Computed values

At the CCSD(T)//PBE0-D3(BJ) level, the gas-phase reaction TaHI4 → TaI3 + HI (remark: not checked against measurements) shows a reaction enthalpy change, ΔH_rxn (298 K) of 239.5 kJ/mol.

According to r2SCAN+rVV10, polar orthorhombic (Pca21) ZrO2 with In on 6.25% of the cation sites and compensating vacancies on 1.56% of the O sites ((111) film at +2% biaxial strain, one quasi-random Zr30In2O63 cell, single domain, axis 1 the long one and 3 along the polarization as counted from fluorite) (remark: not checked against measurements) has a second-order elastic constant C11 of 286 GPa, a second-order elastic constant C22 of 359 GPa, a second-order elastic constant C33 of 364 GPa, a second-order elastic constant C23 of 115 GPa, a second-order elastic constant C13 of 81 GPa and a second-order elastic constant C12 of 104 GPa.

At the r2SCAN+rVV10 level, SiMe2(NMe2)2 adsorbed on bare RuAl(110) (molecular adsorption, coverage 1.00 nm⁻²) (remark: this method missed its lab check) shows an adsorption energy E_ads (negative = exothermic) of -1.58 eV.

According to r2SCAN on r2SCAN+rVV10 geometries, reacted HCl (split into Cl (on Al) and H (on Al)) on clean Al(111) surface (at a coverage of 0.91/nm²) (remark: other products may be lower) has a Φ (with adsorbate) of 4.76 eV.

At the DFT-HSE06 level, a pair made of substitutional germanium and interstitial chromium in elemental silicon (charge +1, spin 5/2, about C2v symmetry, nucleus: Si with 3 Si at 2.33 to 2.41 Å, 1 Ge at 2.46 Å and 1 Cr at 2.49 Å, 2.49 Å from the atom with the most spin, mean of 2 alike) shows a ∫(ρ↑ − ρ↓) dV over the atom's Voronoi cell of 0.088 electrons, a s contribution to the site's PAW-sphere spin magnetisation of -0.004 electrons, a p-orbital spin population in the atom's PAW sphere of 0.016 electrons and a d-orbital spin population in the atom's PAW sphere of 0.009 electrons.

According to LAK on r2SCAN geometries, an O atom (of a hydroxyl; neighbours Ga at 2.04 Å (which has 5 O), Zn at 2.12 Å (4 O), Zn at 2.16 Å (4 O); H at 0.969 Å; 0.97 Å from the defect) at interstitial H (charge -1; as a hydroxyl; nearest metals Ga at 2.3 Å, Zn at 2.4 Å, Zn at 2.5 Å, Zn at 2.5 Å and In at 3.1 Å) in a-InGaZnO (In:Ga:Zn = 1:1:2) (remark: such values missed their lab check; a learned potential made the glass; it may ionize in a larger cell; metals trap two of the electrons, and in HSE06 such forms are almost never as stable as charge +1) has a C_Q(¹⁷O) of -6.27 MHz and an asymmetry parameter of the nuclear quadrupole interaction of 0.23.

At the transition-state theory on rev-vdW-DF2//r2SCAN+rVV10 level, the reaction O-H* + RuO4 → O* and (RuO4·H)* on amorphous-like RuO2 layer on Ru(0001) with 3.8 surface OH per nm² (modelling Ru's native oxide) (1.57 nm² periodic slab, gas held at 10 Pa) (remark: this method missed its lab check on sticking probabilities; a structure isn't fully relaxed; includes a rearrangement of the surface; its electronic state is in doubt; one patch of a glass that a learned potential made; other bonds change too; the product can fall back, so it assumes a further step that takes 1 s; with estimated vibrations) shows a log10 of the site-normalised net rate (s⁻¹) at 150 °C, parallel reactions not considered of -10.4, a log10 of the site-normalised net rate (s⁻¹) at 250 °C, parallel reactions not considered of -8.5, a log10 of the site-normalised net rate (s⁻¹) at 350 °C, parallel reactions not considered of -8.1 and a log10 of the site-normalised net rate (s⁻¹) at 450 °C, parallel reactions not considered of -8.9.

According to rev-vdW-DF2, atomic H coadsorbed with 5.7 preadsorbed CO per nm² on Rh(111) (1.57 nm² surface supercell) has a net atoms-in-molecules (AIM) charge of the adsorbate of -0.14 e, a Δφ on adsorption of 0.00 eV and a highest harmonic vibrational frequency of the adsorbate of 1145 cm^-1.

At the HSE06 on r2SCAN+rVV10 geometries level, an M-phase (P21/c) HfO2 (-101) film with 8 layers of metal ions and vacuum on both sides (O → 2 F substitution, 1 per 35 Å² on each side) (remark: not checked against measurements) shows a γ_surf (mean of both faces, relative to the crystal and free HF and H2O at 0 K) of 0.19 J/m2, a total energy referenced to the monoclinic (P21/c) bulk crystal and isolated HF and H2O at T = 0 K of 51.2 meV per cation, a reaction energy relative to the bare film per O replaced by 2 F, consuming HF and releasing H2O (negative if favorable) of -2.767 eV, a magnitude of the vacuum-level offset between the two faces of 0.00 eV and a shift in bulk-based ionization potential from the bare-slab value (averaged over both surfaces) of 1.79 eV.

At the vdW-DF2 level, adsorbed SiH2 on clean Pnma NiSi(010), with b the shortest cell edge (molecular adsorption, coverage 0.89 nm⁻²) (remark: the slab relaxes otherwise than in r2SCAN+rVV10; the thin slab distorts; the surface is metastable, as it has a lower form; at best metastable, as a reacted form is lower in r2SCAN+rVV10; a bond of the surface opens) shows a shortest adsorbate–surface Si–Ni distance of 2.31 Å.

According to r2SCAN+rVV10, clean C54-TiSi2(001) with adsorbed MoF6 (molecular adsorption, coverage 0.64 nm⁻²) (remark: partly dissociated, with a bond stretched by over 18%; the thin slab distorts; the surface is metastable, as it has a lower form; at best metastable, as a reacted form is lower in r2SCAN+rVV10; a bond of the surface opens) has a net QTAIM charge of the adsorbate of -2.66 e and a ΔΦ of 1.05 eV.

At the r2SCAN+rVV10 level, SF4/NH-terminated TiN(111), NH filling the next N layer (molecular adsorption, coverage 1.08 nm⁻²) (remark: an idealized termination) shows a net QTAIM charge of the adsorbate of -0.22 e and a ΔΦ of 0.98 eV.